DFT results

dehydrated surface of amorphous SiO$_{2}$ bearing strained, exposed Si centers and 1.4 free OH groups per square nanometer, reaction O-H* + Mo(PhEt)2 → O-Mo(PhEt)(PhEt·H)* (Mo(PhEt)2 = bis(ethylbenzene)molybdenum), 1.45 nm² slab cell, gas phase at 10 Pa | transition-state theory on optB88-vdW//r2SCAN+rVV10 (remark: r2SCAN+rVV10 missed its lab check on sticking probabilities; a lower path may exist; one patch of a glass that a learned potential made; the slab has a lower form; with estimated vibrations) | common logarithm of the forward reaction rate coefficient (per second, from the adsorbed state) at 250 °C -1.3
bare TiN(100), reaction Mo(cht)(CO)3 → C10H7MoO3* + H* (by C-H scission, on the surface's metal atoms; Mo(cht)(CO)3 = tricarbonyl(cycloheptatriene)molybdenum) at a full inhibitor layer of trimethoxy(propyl)silane (bound by Si(nPr)(OMe)3 → SiC5H13O2* + CH3O*; 1.7 per nm²), less one molecule per cell,, 1.78 nm² cell | rev-vdW-DF2//r2SCAN+rVV10 (remark: not checked against measurements; from a constrained structure, not a true saddle) | E$_{TS}$ relative to the separated reactants 0.26 eV | activation barrier relative to the adsorbed state 1.66 eV | shift of the transition-state energy by the inhibitor, inhibited less uninhibited surface, each at its best site 0.43 eV
clean tungsten (110) surface, WF6 adsorbed on a full inhibitor layer of bis(dimethylamino)dimethylsilane (bound by SiMe2(NMe2)2 → SiC4H12N* + C2H6N*; 1.3 per nm²), simulation cell cross-section 1.48 nm² | rev-vdW-DF2//r2SCAN+rVV10 (remark: not checked against measurements; the inhibitors move aside, over an unknown barrier) | molecular adsorption energy, E(surface + molecule) − E(surface) − E(molecule) -0.54 eV
hydroxylated ($\bar{1}$11) surface of monoclinic HfO$_{2}$ with terminal and bridging OH coverages of 2.3 and 2.3 nm⁻², respectively, reaction O-H* + Hf(NMe2)4 → O-Hf(NMe2)3* + HNMe2 (Hf(NMe2)4 = tetrakis(dimethylamido)hafnium) at a full inhibitor layer of aniline (bound by aniline + OH* → C6H6N* + H2O; 4.6 per nm²), less one molecule per cell,, 1.31 nm² slab cell, gas phase at 10 Pa | transition-state theory on rev-vdW-DF2//r2SCAN+rVV10 (remark: not checked against measurements; a higher saddle may lie on the way; from a constrained structure, not a true saddle; with estimated vibrations) | Arrhenius activation energy of the reaction from the adsorbed state at 250 °C 3.66 eV | common logarithm of the forward reaction rate coefficient (per second, from the adsorbed state) at 250 °C -28.8 | log10 of the probability of reaction per gas-surface collision at 250 °C -43.1